{"formula": "AgAuAs2Te2", "sg": "P-1, triclinic", "xc": "r2SCAN+rVV10", "volumetric mass density [g/cc]": 7.73, "energy relative to the most stable decomposition products [meV atom⁻¹]": 39, "energy of cohesion [eV atom⁻¹]": 3.03}
{"formula": "epsilon-Cu3Sb", "sg": "Pmmn", "xc": "DFT-r2SCAN", "volumetric mass density [g/cc]": 8.88, "energy relative to the most stable decomposition products [meV atom⁻¹]": 101, "energy of cohesion [eV atom⁻¹]": 3.46, "DOS at the Fermi level [per eV per atom]": 0.26}